Simulation summary

formula & space group & case & method & ionization potential [eV] \\
\hline
PbO & P4/nmm & (001) surface & r2SCAN meta-GGA & 4.40 \\
KCo$_2$Te$_2$ (potassium cobalt telluride) & Cmmm & (1 3 1) surface plane & r2SCAN meta-GGA & 4.17 \\